SrLaAlO4 (strontium lanthanum aluminate) [#107] / r²SCAN / lattice constant a: 3.766 Å / lattice constant c: 12.51 Å / density: 5.945 g/cm³ / mean distance to the nearest neighbour: 2.088 Å; vs experiment: SrLaAlO4 (tetragonal, I4/mmm): density = 5.93 g/cm³
GaTe, sheet / GGA-PBE / lattice constant a: 4.137 Å / lattice constant b: 23.91 Å / mean distance to the nearest neighbour: 2.581 Å / height between the outermost atoms: 5.463 Å